Simulation summary

Within DFT-LDA, KCu<sub>4</sub>Bi<sub>3</sub> [P4/mmm] is found to have a density of states within about 0.2 eV of the Fermi level of 0.267 states/eV per atom.

Within GGA-PBEsol, ZrTiSi<sub>4</sub> [P-1] (applied [100]–[010] shear of +4.5%) is found to have a density of states within about 0.4 eV of the Fermi level of 0.314 states/eV per atom, an energy relative to the unstrained cell of 8.841 meV/atom and a shear stress of 4.039 GPa.

GaTaO4 [Cmmm] was studied in GGA-PBEsol, where its bulk modulus equals 206 GPa.

Sc<sub>2</sub>HfAs<sub>3</sub> [I4/mmm] was studied in PET-OMat-S (machine-learned potential), where its bulk modulus equals 97 GPa.

Sc<sub>2</sub>In<sub>2</sub>GaN<sub>5</sub> [R3m] (pressure: 10 GPa) was studied in GGA-PBEsol, where its volume equals 11 Å³/atom.

Within r²SCAN, Pt<sub>2</sub>Ni<sub>3</sub> [I4/mmm] is found to have a density of states within about 0.2 eV of the Fermi level of 1.083 states/eV per atom, a spin polarisation near the Fermi level of -67.61 %, a shear modulus (Hill average) of 94.41 GPa, a Young's modulus (Hill average) of 249.0 GPa, an elastic constant C11 of 366.2 GPa and an elastic constant C12 of 156.4 GPa.

Within HSE06+D3(BJ), C6H6N2OSe2 [P21] (on the lattice of C6H6N2OS2) is found to have a theoretical band gap of 1.9 eV.

Within optB88-vdW, Mn<sub>2</sub>SbBi [R-3m] (remark: doubtful: it includes the strain energy of another functional's geometry) is found to have an energy of formation of 0.3 eV/atom.

Within HSE12, Co2Ru4Ni6Cu3 [C2/m] (-0.75% uniaxial strain along [010]) (remark: doubtful) is found to have an energy relative to the unstrained cell of 0.062 meV/atom and a uniaxial stress, positive in tension of -0.860 GPa.

Within AM05, Cd<sub>5</sub>ZnSSe<sub>5</sub> [P3m1] (remark: doubtful: it includes the strain energy of another functional's geometry) is found to have an energy of formation of -0.5 eV/atom.

Cs<sub>2</sub>ZrI<sub>3</sub>Cl<sub>3</sub> [Fmm2] was studied in G0W0+BSE, where its binding energy of the lowest direct exciton equals 1.256 eV, its energy of the lowest bright exciton equals 3.124 eV and its refractive index at 589 nm with excitons equals 1.865.

Rb<sub>4</sub>CsI<sub>5</sub> [Immm] was studied in r²SCAN, where its bulk modulus equals 11 GPa.

Within r²SCAN, Sb<sub>3</sub>Al<sub>2</sub>P<sub>4</sub>As [R3m] is found to have an energy of formation of -0.1 eV/atom.

Within rev-vdW-DF2, Hf<sub>4</sub>VS<sub>9</sub>Te [P3m1] (same cell size and shape as Hf<sub>4</sub>ZrS<sub>9</sub>Te) is found to have a mean distance to the nearest neighbour of 2.547 Å and a mean distance from the V site to its 6 nearest neighbours of 2.455 Å.

Within GGA-PBEsol, TaW<sub>5</sub>Mo<sub>4</sub> [P4/mmm] is found to have a theoretical band gap of 0.0 eV.

MgHf3N4 [I4/mmm] (+2.25% uniaxial strain along [001]) was studied in r²SCAN, where its lattice constant a equals 4.448 Å, its lattice constant c equals 9.177 Å, its density equals 11.27 g/cm³, its mean distance to the nearest neighbour equals 2.224 Å, its shortest distance from Mg to its first shell of neighbours equals 2.224 Å and its longest distance from Mg to its first shell of neighbours equals 2.279 Å.

PbCd<sub>3</sub>Se<sub>3</sub>Te [Pmm2] was studied in PET-OMAD-S (machine-learned potential), where its volume equals 32 Å³/atom.

ZrSnSSe3 [Cm] (+0.8% biaxial strain in the (100) plane) was studied in r²SCAN+D3(BJ), where its longest distance from Sn to its first shell of neighbours equals 2.780 Å and its strain normal to the (100) plane equals -0.728 %.

Within vdW-DF2, C<sub>6</sub>H<sub>4</sub>N<sub>2</sub>S<sub>4</sub> [P2<sub>1</sub>/c] is found to have an onset of strong absorption (10 per μm) of 0.369 eV, a reflectance at 589 nm of 20.20 %, a refractive index at 589 nm of 1.568, an extinction coefficient at 589 nm of 1.125, a refractive index at 193 nm of 1.433 and an extinction coefficient at 193 nm of 0.460.

Within HSE, Na<sub>2</sub>LiAsSe<sub>4</sub> [I-4] is found to have a mean electron mass of 0.66 m_e.

Within MACE-MPA-0 (machine-learned potential), UCo<sub>2</sub>Ni<sub>2</sub>In [Imm2] (remark: without LO-TO splitting) is found to have a top optical phonon of 277 cm-1.

UAgGa [P6<sub>3</sub>/mmc] was studied in r²SCAN, where its theoretical band gap equals 0.0 eV.

Experiment gives TiPt3 (Pm-3m) a = 3.898 Å (L1_2, 298 K). L12 TiPt<sub>3</sub> was studied in r²SCAN, where its lattice constant a equals 3.925 Å, its density equals 17.39 g/cm³, its mean distance to the nearest neighbour equals 2.775 Å, its shortest distance from Pt to its first shell of neighbours equals 2.775 Å and its longest distance from Pt to its first shell of neighbours equals 2.775 Å.

Cd<sub>4</sub>MnS<sub>4</sub>Se [I-4] (ferromagnetic (101) planes stacked antiferromagnetically) was studied in HSE, where its net moment equals 0.0 μB/atom.